DFT results

in-plane H diffusion at the Al(111)/TiN(111) coincidence interface (Ti-terminated TiN) (coincidence-site match of 13:12 surface cells, θ = 16.1°, TiN strain -1.7%, -1.7%) was studied in r2SCAN (remark: this method missed its lab check; an idealized interface), where its segregation energy from the energetically most favorable site in bulk aluminum (negative if exothermic) equals -0.74 eV. Within r2SCAN, Ti diffusion along the Σ7 (321)[-111] symmetric tilt grain boundary in fcc Al (remark: this method missed its lab check; metastable, as the host can rebuild around the defect) is found to have a segregation energy from the energetically most favorable site in bulk aluminum (negative if exothermic) of -0.04 eV.